Calculated properties

r2SCAN on HSE06 geometries run on baddeleyite-type hafnium oxide, Ti_Hf-F_O complex, charge state -1, S = 1, O site with 3 Hf neighbors at 2.08 Å on average, approximate C1 symmetry finished: sum of F atomic spin populations = 0.04 electrons, sum of Hf atomic spin populations = 0.14 electrons, sum of O atomic spin populations = 0.25 electrons, sum of Ti atomic spin populations = 1.57 electrons
PBEsol on r2SCAN geometries run on molybdenum monocarbide [No. 187], vacancy-mediated migration of tin, substitutional on the Mo site, paired with V_Mo (remark: not checked against measurements; activation energies built on it missed their lab check) finished: activation energy for migration within the (001) plane = 4.08 eV, upper bound on the migration barrier for three-dimensional diffusion = 4.22 eV, peak energy of the highest impurity–vacancy exchange step, measured from the most strongly bound impurity–vacancy pair = 1.96 eV
r2SCAN+rVV10//rev-vdW-DF2 run on CH4(ads) → CH3(ads) + H(ads) on Ti5Si3(0001) with mixed Si/Ti termination (remark: not checked against measurements; run without spin, with rev-vdW-DF2's change with spin added; the program warned about an electronic state) finished: Δ_rE for separately adsorbed species = -1.98 eV
DD-PBE0 on HSE06 geometries run on zirconium silicate [No. 141], point defect F_O, charge 0, spin 1/2, about Cs symmetry, nucleus: Zr with 8 O at 2.12 to 2.31 Å, 3.63 Å from the atom with the most spin (remark: hardly checked against measurements for such a metal; this charge is never the stable one; much of the isotropic part may be the PAW potential's error; the isotropic part is numerically unsure by about 3 MHz; the orbital term is left out, and may be large; the isotropic part lacks core polarization) finished: a_iso(⁹¹Zr) = -11.5 MHz